bare TiN(100), trimethylindium adsorbed on a full inhibitor layer of butanethiol (bound by BuSH → C4H9S* + ½ H2; 5.6 per nm²), 1.78 nm² cell by transition-state theory on r²SCAN+rVV10 (remark: not checked against measurements; its electronic state is in doubt; the reference layer relaxed to a lower form; with estimated vibrations) => log10 of the rate constant of molecular desorption in s⁻¹ (150 °C) 12.7